Compound; Case; Functional; Remark; min. optical phonon freq. at Γ (imag. as negative) [cm⁻¹]
antiferrodistortive SrTiO3; -0.75% biaxial strain in the (001) plane; rigid-ion Morse (force field); doubtful: this method may have relaxed the cell to another structure than the given one; 171.2